We ran r²SCAN on MgZnGeSiAs<sub>4</sub> in I-4 ([110] axis strained uniaxially by -1.2%) and found that its calculated E<sub>g</sub> is 1.4 eV.